Calculated properties

r²SCAN predicts that tetragonal ZnAu$_{2}$AgBa (I$\bar{4}$m2) has a V$_{zz}$ at the Au nucleus of -18.5 ×10²¹ V/m², an Au quadrupolar asymmetry parameter η$_{Q}$ of 0.23, a magnitude of the Au quadrupole coupling constant of 244 MHz and a highest zero-field quadrupole resonance frequency of the Au nuclei of 123 MHz.
r2SCAN with spin–orbit coupling gives tetragonal GdLuP$_{2}$O$_{8}$ (I$\bar{4}$m2) a magnetocrystalline anisotropy constant of 0.049 MJ/m³ and a magneto-crystalline anisotropy energy E$_{MCA}$ of 0.044 meV per magnetic atom.
r2SCAN with spin–orbit coupling predicts that LiSbS2 (C2/c) (remark: The undoped crystal's own electrons and holes change the coefficient by 10 μV/K or more up to 10¹⁸ per cm³ at 600 K and up to 10¹⁹ at 900 K, and the second set's often at heavier doping and lower temperature too. Those values hang on the gap, and on giving electrons and holes the same relaxation time. r2SCAN usually makes a gap too narrow. HSE06 gives these bands a gap of 0.92 eV) has a Seebeck coefficient α (undoped, direction of maximum σ, T = 300 K) of -126 μV/K and a thermopower S at 300 K (undoped, direction of second-highest electrical conductivity) of -43 μV/K.
r2SCAN+rVV10 with HSE06 band edges predicts that a film of PbF$_{2}$ (111) on ZrS$_{2}$ (0001) (remark: this method missed its lab check) has a CBO (PbF$_{2}$ − ZrS$_{2}$) of 3.42 eV.
r²SCAN gives MgMnIr2 (P4/mmm) a V$_{zz}$ at the Mg nucleus of 0.03 ×10²¹ V/m² and a V$_{zz}$ at the Ir nucleus of -5.75 ×10²¹ V/m².
r2SCAN with spin–orbit coupling predicts that monoclinic PtN$_{2}$S$_{2}$ (C2/m) has an equilibrium electron-hole pair density of the undoped crystal at 900 K of 8.2e+15 cm^-3.
r²SCAN predicts that tetragonal In$_{2}$Mg$_{9}$Ba (I4$_{1}$/amd) has an average net Bader charge per Mg atom of 0.70 e.
HSE06 gives the Sr$_{La}$–V$_{O}$ center in rhombohedral AlLaO$_{3}$ (R$\bar{3}$c) (remark: a level of Sr_La–v_O may be missing) a complex binding energy (isolated defects minus complex) for (Sr$_{La}$–V$_{O}$) (q = +1) formed from Sr$_{La}$ (q = -1) + V$_{O}$ (q = +2) of 0.39 eV, a complex binding energy (isolated defects minus complex) for (Sr$_{La}$–V$_{O}$) (q = 0) formed from Sr$_{La}$ (q = -1) + V$_{O}$ (q = +1) of 0.17 eV and a complex binding energy (isolated defects minus complex) for (Sr$_{La}$–V$_{O}$) (q = -1) formed from Sr$_{La}$ (q = -1) + V$_{O}$ (q = 0) of -0.08 eV.
r2SCAN with HSE06 band edges predicts that the point defect S$_{O}$ in monoclinic WO$_{3}$ (P2$_{1}$/c) (Wyck. 4e, frac. coords 0.22 0.04 0.51, defect's lowest-energy growth limit) (remark: further charges may be stable) has a defect formation energy of the +1 charge state for E$_{F}$ at the valence band edge of -0.28 eV and a defect formation energy of the 0 charge state for E$_{F}$ at the valence band edge of 1.73 eV.
r2SCAN with HSE06 band edges gives the point defect Zr$_{i}$ in tetragonal ZrBaN$_{2}$ (P4/nmm) (under the most favorable growth conditions for the defect) (remark: further charges may be stable) a formation energy with the Fermi level at midgap of 0.17 eV.
r²SCAN predicts that the 193Ir Mössbauer spectrum of hexagonal Al$_{3}$Cu$_{2}$IrHf$_{3}$ (P$\bar{6}$2m) has an electric quadrupole splitting at the iridium nucleus of -2.18 mm/s, a V$_{zz}$ at the Ir nucleus of -14.1 ×10²¹ V/m² and an Ir quadrupolar asymmetry parameter η$_{Q}$ of 0.00.
r2SCAN with spin–orbit coupling predicts that monoclinic Cu$_{2}$PtNi (C2/m) has a magnetocrystalline anisotropy constant of 0.45 MJ/m³ and a magneto-crystalline anisotropy energy E$_{MCA}$ of 0.14 meV per magnetic atom.